1. rhombohedral graphite (C) (space group R-3m), freestanding sheet, 1L nanosheet: LDA cleavage energy 0.14 J/m²
2. cubic CdCuBe4 (space group F-43m), neutral beryllium-site vacancy, 24-atom supercell, elemental reference states: PET-MAD-S 1.6 (machine-learned potential) formation energy 0.67 eV
3. monoclinic Al2GaScN4 (space group Pm), (001) biaxial strain ε = +1.6% (a {10-10} plane of the underlying hexagonal structure): PBE lattice constant a 5.284 Å, lattice constant b 3.296 Å, lattice constant c 5.565 Å
4. Al2PAs (space group Cm), (010) surface, 4.0 Å film: r²SCAN (remark: doubtful: it includes the strain energy of another functional's geometry) surface energy 0.74 J/m²